Calculated properties

* Rh2Ni4AlGe5 (I4/mmm, no. 139): HSE06 average volume per atom 12.8 A^3/atom
* CdHg2Zn2S5 (R3m, no. 160): Stillinger-Weber (force field) K0 81 GPa
* InB3P2As2 (Cm): HSE06 formation enthalpy -0.04 eV/atom
* In3Al2N5 (I-4m2, no. 119): PBEsol average volume per atom 13.3 A^3/atom
* AlN (F-43m, no. 216), uniaxially strained by -0.5% along [111]: MACE-MPA-0 (machine-learned potential) strain energy per atom 0.326 meV per atom, σ (uniaxial, tension positive) -1.972 GPa
* CdAs2 (I4122): PBEsol average volume per atom 24.7 A^3/atom
* AgCuGa2Te3S (Cm, no. 8), +1.5% biaxial strain parallel to (001): r²SCAN average volume per atom 26.7 A^3/atom
* Ni2Al (Cmc21): r²SCAN longest Al bond length in the first coordination shell 2.582 Å
* SbAs3O4F4 (P1, no. 1): HSE06+D3(BJ) K0 12 GPa
* Ga2AlAs3 (I-4m2, no. 119), +1% biaxial strain parallel to (001): GFN1-xTB (tight binding) average volume per atom 23.4 A^3/atom
* Y2RuAl (P4/mmm): PBEsol formation enthalpy -0.38 eV/atom
* MgCdSi2P4 (I-4, no. 82), -1.2% biaxial strain parallel to (001): r²SCAN strain energy per atom 1.896 meV per atom, average in-plane stress (tensile positive) -1.220 GPa
* Ag2ZnSiS2Te2 (C2, no. 5): r2SCAN+SOC average volume per atom 24.8 A^3/atom
* Ti3Ga5 (Pmmm, no. 47): BLYP electronic DOS in a window of about ±0.2 eV centered on the Fermi energy 0.584 states/eV per atom
* Ti3S2Se4 (P-3m1, no. 164): TM (remark: doubtful: it includes the strain energy of another functional's geometry) formation enthalpy -1.26 eV/atom
* SnGe12Si3 (P3m1), -3% biaxial strain in the (0001) plane: PBEsol strain energy per atom 21.32 meV per atom, average in-plane stress (tensile positive) -5.170 GPa
* 2H-CuAlO2: HSE06 calculated electronic band gap 3.51 eV
* tetradymite-type Bi2Te2Se (R-3m), -1.5% uniaxial strain along [1-100]: r2SCAN+D3(BJ) average volume per atom 32.8 A^3/atom
* SrNiAgGa (R3m, no. 160): PBEsol minimum optical phonon frequency ω_min at the Γ point (imaginary modes negative) 79.48 cm⁻¹
* TiZrSnSe6 (R3): r2SCAN+rVV10 average volume per atom 25.0 A^3/atom
* Na2TiF6 (P-62m, no. 189): HSE03 calculated electronic band gap 5.62 eV
* ScZrTe (P4/nmm): HISS electronic DOS in a window of about ±0.2 eV centered on the Fermi energy 0.514 states/eV per atom
* ZrScPd4Zn6 (I4mm, no. 107): PBEsol formation enthalpy -0.46 eV/atom
* BiAsTa2O8 (P-1, no. 2): WC (remark: doubtful: it includes the strain energy of another functional's geometry) formation enthalpy -2.25 eV/atom
* Ba2FeTaO6 (Fm-3m, no. 225), at the lattice parameters of Ba2AlTaO6: HSE06 (remark: without LO-TO splitting) highest-frequency Γ mode without LO–TO splitting 868 cm⁻¹
* Sn3Si7 (I-4m2, no. 119), at the lattice parameters of Ge3Si7: HSE06 electronic DOS in a window of about ±0.2 eV centered on the Fermi energy 0.116 states/eV per atom
* Li2Ge (Cmcm, no. 63): LDA average volume per atom 14.3 A^3/atom
* Cu2CdSiSSe3 (Cm, no. 8): EV93 harmonic mean of the directional hole effective masses 0.465 m_0
* CdSiN2 (I-42d, no. 122), P = 5 GPa: r²SCAN minimum optical phonon frequency ω_min at the Γ point (imaginary modes negative) 130.2 cm⁻¹, average electronic part of the relative permittivity 5.283, isotropically averaged refractive index n(λ → ∞) 2.298, birefringence Δn (ne − no) -0.061
* Cs2K2Mg4SbAs3 (I4mm, no. 107), +0.75% biaxial strain parallel to (001): r²SCAN average volume per atom 31.2 A^3/atom
* CuAgB2O4 (C2, no. 5): r2SCAN+D3(BJ) harmonic mean of the directional hole effective masses 2.573 m_0, max. Γ phonon freq. (computed cell) 1270 cm⁻¹, energy of mixing ΔE_mix (reference states: AgBO2 and CuBO2, both in space group C2/c) 26.97 meV per atom
* Cd4HgS3Te2 (R3m, no. 160): r²SCAN calculated electronic band gap 0.00 eV